First-principles data

In3GaTeS3 [Pm], +1% biaxial strain in the (001) plane | r2SCAN meta-GGA | energy relative to the unstrained cell 0.725 meV/atom | mean in-plane stress, positive in tension 0.452 GPa